| Compound | Theory | Remark | Atomic adsorption energy with respect to the isolated atom (negative means binding) [eV] |
|---|---|---|---|
| a single Cu adatom on W(110) with Ge in a quarter of its top layer | GGA-PBEsol | the same calculation in r2SCAN+rVV10 missed its lab check on metal adatoms; the added element's arrangement is assumed | -3.634 |
| Cu/Co(2 ML)/Cu(100) with the overlayer pseudomorphic, single adatom | GGA-PBEsol | the same calculation in r2SCAN+rVV10 missed its lab check on metal adatoms; the added element's arrangement is assumed | -3.593 |
| isolated Ta adatom on Ru(0001) | GGA-PBEsol | the same calculation in r2SCAN+rVV10 missed its lab check on metal adatoms | -8.624 |
| single Mo adatom on a single pseudomorphic layer of Ir on Rh(111) | RPBE | the same calculation in r2SCAN+rVV10 missed its lab check on metal adatoms; the added element's arrangement is assumed | -4.791 |
| single Cu adatom on Mo(110) with 0.25 ML Si substituted into the top layer | RPBE | the same calculation in r2SCAN+rVV10 missed its lab check on metal adatoms; the added element's arrangement is assumed | -2.790 |
| Mo/Co(0001) (single adatom, 3% biaxial compression) | RPBE | the same calculation in r2SCAN+rVV10 missed its lab check on metal adatoms | -3.305 |
| single Au adatom on uncoated TiN(100) | rev-vdW-DF2 | the same calculation in r2SCAN+rVV10 missed its lab check on metal adatoms; the program warned about an electronic state | -2.546 |
| single Nb atom adsorbed on a two-monolayer pseudomorphic Nb film on Ta(110) | r²SCAN+rVV10 | this method missed its lab check on metal adatoms; functionals disagree on its spin; the added element's arrangement is assumed | -5.273 |
| a single F adatom on monolayer MoS2 | HSE06+D3(BJ)//r²SCAN+rVV10 | not checked against measurements | -1.128 |
| isolated F adatom on Al(111) | r²SCAN+rVV10 | not checked against measurements | -5.132 |